DFT results

monoclinic Sn₆Ni₆Ta₅ in Cm
functional: r2SCAN
ρ: 10.50 g/cc
energy relative to competing phases: 11 meV per atom
atomization energy per atom: 5.36 eV/atom
N(EF): 0.29 per eV per atom